When the reaction C4H11O3Si* + H* → C4H10 + H2O3Si* at a full inhibitor layer of butyltrihydroxysilane (bound by Si(nBu)(OH)3 + NH2* → SiC4H11O3* + NH3; 3.4 per nm²) on amorphous Si3N4 with 4.3 NH2 and 4.3 NH per nm² (1.16 nm² cell) is calculated with optB88-vdW//r2SCAN+rVV10 (remark: r2SCAN+rVV10 missed its lab check on layers' densities and losses; its edge-sharing tetrahedra may be unusually reactive; one patch of a glass that a learned potential made; the slab has a lower form), the barrier height is 3.15 eV, the ΔE_r (products adsorbed on the surface) is -0.13 eV, the reaction energy ΔE, products fully separated is 0.28 eV and the product desorption energy is 0.41 eV.
We ran HSE06-D3(BJ)//r2SCAN+rVV10 on the etch step (*O)2Si(OH)2 + H2O(g) → (*O)Si(OH)3 + *OH (H2O breaking the Si-O back bond; once the site has reacted with 1 H2O) on α-cristobalite SiO₂(101) surface with 4.9 single silanols/nm² (1.63 nm² supercell) (remark: r2SCAN+rVV10 missed its lab check on barriers; a higher saddle may lie on the way) and found that its activation energy from the adsorbed state is 1.49 eV, its energy of the transition state with respect to the infinitely separated reactants is 0.76 eV and its E_a (reverse) is 0.90 eV.